Computed values

Sc<sub>2</sub>PTe<sub>2</sub> (R-3m, #166), two-dimensional crystal, layer count 3
functional: r2SCAN+SOC
work function: 5.65 eV

ScTi<sub>2</sub>N<sub>2</sub> (Immm, #71)
functional: LDA
density of states within about 0.2 eV of the Fermi level: 0.570 states/eV per atom